Calculated properties

At the PBE level, La4Al5Si3H4 in #25 (element: H) shows a calculated bandgap after full hydrogen extraction of 0.00 eV.